DFT (PBEsol) predicts that HfGeSiN4 in Cc has a relative permittivity εr (electronic contribution, averaged over directions) of 6.680 and a directionally averaged long-wavelength refractive index of 2.585.